First-principles data

compound & space group & system & theory & result \\
\hline
TiPdGe & P-62m, No. 189 & -1% uniaxial strain parallel to [11-20] & AM05 & computed band gap 0.00 eV \\
K2TlIn & F-43m, No. 216 & - & PBE & density of states within about 0.2 eV of the Fermi level 0.258 states/eV per atom; mean Fermi velocity 5.498 10⁵ m/s \\